Computed values

With r2SCAN+rVV10, we obtain for the (001) face of Zr-Nb-Fe-Sn compound ZrNbFe4Sn2 (P4/mmm) a surface energy of 1.93 J/m2.